Within DFT-r2SCAN, interstitial B in zinc-blende GaAs in F-43m (charge -1) is found to have a minimum boron–gallium separation r_min of 2.00 Å, a k_stretch(B–Ga) for the nearest Ga of 12.2 eV/Å², a B–As distance to the 2 nearest As neighbors of 2.06 Å, a B–As bond-stretching force constant (2 nearest As neighbours) of 7.9 eV/Å², a separation of boron from its 2nd nearest neighbouring gallium atom of 2.15 Å and a k_stretch(B–Ga) for the 2nd closest Ga atom to B of 6.1 eV/Å².